DFT results

Crystal	Space group	Case	Method	Remark	Highest Γ-point phonon frequency [1/cm]
AgAuIn2	Amm2	-	PET-OMat-S (machine-learned potential)	without LO-TO splitting	143
CsRbP₂F₈	C2	-	r²SCAN	without LO-TO splitting	786
BeHg3S4	P-43m	-	r²SCAN	without LO-TO splitting	464
Rb₂InBiI₆	R3	at p = 1 GPa	MACE-MPA-0+D3(BJ) (machine-learned potential)	doubtful: it relaxed to a cell whose proportions differ from the given one's by over 8%; without LO-TO splitting	120
Y₆TeS₁₂	R-3	-	PBEsol	without LO-TO splitting	329
SrAg5	P6/mmm	on the lattice of SrMg5	PET-OMat-S (machine-learned potential)	without LO-TO splitting	95
K₆OPo₂	P-3m1	-	r2SCAN+D3(BJ)-ATM	without LO-TO splitting	294
La2PtSe	R-3m	-	r²SCAN	without LO-TO splitting	145
Ag₂TeI₆	R-3	-	r2SCAN+D3(BJ)	without LO-TO splitting	152
Ca2BiSb2	Immm	+1.2% biaxial strain in the (100) plane	PET-MAD-S 1.6 (machine-learned potential)	without LO-TO splitting	171
In₂Al₂AsBi₃	P3m1	-	PET-MAD-S 1.6+D3(BJ) (machine-learned potential)	without LO-TO splitting	348
CdZn₃S₂Te₂	R3m	-	Stillinger-Weber (force field)	without LO-TO splitting	435